compound  symmetry  functional  result
Ba4 Ir1 Sn1  No. 15  r²SCAN  total spin moment M_spin with spin–orbit coupling (SOC) 0.81 μB per formula unit
Cu1 F6 Li1  No. 15  r²SCAN  electron m* at 3° relative to [10−1] 0.77 m_0; electron m* at 7° relative to [101] 2.0 m_0; electron effective mass along [010] 11 m_0